{"formula": "a single Mg adatom on monolayer 1T-HfS2", "xc": "transition-state theory on rev-vdW-DF2 with r2SCAN+rVV10's prefactor", "remark": "the same calculation in r2SCAN+rVV10 missed its lab check on barriers", "rate per path of hopping in the easiest direction (25 °C) [s⁻¹]": 1.8e+06, "rate per path of hopping in the easiest direction (100 °C) [s⁻¹]": 4.4e+07, "rate per path of hopping in the easiest direction (250 °C) [s⁻¹]": 1.7e+09, "rate per path of hopping in the easiest direction (400 °C) [s⁻¹]": 1.3e+10}
{"formula": "bare c(4×4)β-reconstructed GaAs(001) surface", "case": "neutral Se atom on As's site, 1.28 nm² slab cell", "xc": "HSE06-D3(BJ)//r2SCAN+rVV10", "remark": "r2SCAN+rVV10 missed its lab check; may include the trapping of the dopant's carrier; the dopant has lost some of that site's bonds", "segregation energy from the eighth atomic layer to the second atomic layer (a fourfold site next to two anions) (negative if favourable) [eV]": -0.39, "segregation energy from the eighth atomic layer to the second atomic layer (a threefold site next to one anion) (negative if favourable) [eV]": -0.98}
{"formula": "chlorine incorporated in place of oxygen in an amorphous In-Zn-O network (In-to-Zn ratio of 2 to 1)", "case": "site-averaged, Fermi level at the conduction band minimum (n-type limit), ½Cl₂ and ½O₂ references", "xc": "r²SCAN", "remark": "a learned potential made the glass; not checked against measurements; some sites trap no further electrons", "formation energy (charge +1) [eV]": 0.63}
{"formula": "Al₂O₃ film on the Ge(001) substrate", "case": "Ge atom (bonded to 1 O at 1.84 Å and 3 Ge at 2.49 to 2.55 Å; 0.0 Å from the defect's centre; 0.3 Å into the Ge from the interface) at a Ge dangling bond (backed by three Ge) (charge +1; 0.3 Å into the Ge from the interface) in a stack", "xc": "HSE06 ΔSCF", "remark": "atoms' shifts narrowly missed their lab check; one small model of the interface; includes a wider rearrangement of the stack", "core-level Ge 2p binding-energy shift (relative to the same atom without the defect) [eV]": 1.21}
{"formula": "Al₂O₃ film on the Si(001) substrate", "case": "O atom (bonded to 2 Si at 1.72 to 1.75 Å and 1 Al at 1.99 Å; 5.5 Å from the defect's centre; 0.1 Å into the amorphous Al2O3 from the interface) at interstitial H (charge +1; 1.5 Å into the amorphous Al2O3 from the interface) in a stack", "xc": "r2SCAN ΔSCF on HSE06 geometries", "remark": "atoms' shifts narrowly missed their lab check; one small model of the interface", "core-level O 1s binding-energy shift (relative to the mean line inside the amorphous Al2O3 without the defect) [eV]": 1.12}
{"formula": "bare Al(111) surface", "case": "ordered monolayer of the thiol C8H18S (R-SH → RS* + ½ H2, R = octyl), molecules packed at 4.15 per nm², 2 to a cell", "xc": "optB88-vdW on rev-vdW-DF2 geometries", "remark": "this kind of calculation missed its lab check; such changes were mostly too negative; noisy by about 0.05 eV; a thicker slab binds a little more weakly", "change in work function on coating [eV]": -0.84}
{"formula": "AlN with dual cation substitution by Mg (16.7%) and Si (16.7%) in the layered-hexagonal (h-BN-type) phase, layers held planar", "case": "εxx = εyy = 0% referred to the wurtzite phase's (0001) plane, one SQS realization, Al₃₂Mg₈Si₈N₄₈", "xc": "r2SCAN+rVV10", "effective coordination number of N": 3.4, "mean bond length of N [Å]": 1.813}
{"formula": "4H-silicon carbide", "sg": "P6₃mc", "case": "Cl(C)–Hᵢ center, C(h) site, total magnetization 0 μ_B (q = 0) and 1 μ_B (q = -1)", "xc": "HISS", "remark": "a lower electronic state was found; depends on the cell's size; such values missed their lab check", "emission width at 0 K (hole capture at charge -1) [eV]": 0.44}